First-principles data

| formula | space group | theory | fraction of the positive contribution to thermal expansion canceled by modes with negative Grüneisen parameters at 300 K (r2SCAN) [%] |
|---|---|---|---|
| GaO | Pnnm | r2SCAN+rVV10 | 9 |
| Cs2Te | Fm-3m | r2SCAN+rVV10 | 10 |